First-principles data

Q: What does r2SCAN give for an In atom (bonded to 5 O; 2.76 Å from the defect) at interstitial H (charge +1; as a hydroxyl; nearest metals Ga at 2.5 Å, In at 2.6 Å, In at 2.8 Å, Zn at 2.8 Å and Ga at 2.8 Å) in amorphous InGaZnO4 (remark: not checked against measurements; a learned potential made the glass; without the cell's charged background, about 0.2 eV higher per unit of positive charge; with the core hole its sign may differ)?
A: The initial-state In 1s core-level shift (CLS) from the mean In binding energy in the defect-free film is 0.41 eV and the In 1s binding energy shift in the initial-state approximation, relative to the same atom without the defect is 0.40 eV.

Task: estimate the r2SCAN result for an In atom (bonded to 6 O; to 5 O without the defect; 3.80 Å from the defect) at an O vacancy holding one H (charge +1; as H on metal; the missing O was bonded to 4 In; nearest metals In at 2.1 Å, In at 2.2 Å, In at 2.3 Å, In at 2.6 Å and In at 3.5 Å) in a-In–Ga–Zn–O with cation ratio In:Ga:Zn = 10:1:1 (remark: not checked against measurements; a learned potential made the glass; without the cell's charged background, about 0.2 eV higher per unit of positive charge; with the core hole its sign may differ).
Answer: initial-state In 1s core-level shift (CLS) from the mean In binding energy in the defect-free film -0.05 eV and In 1s binding energy shift in the initial-state approximation, relative to the same atom without the defect -0.35 eV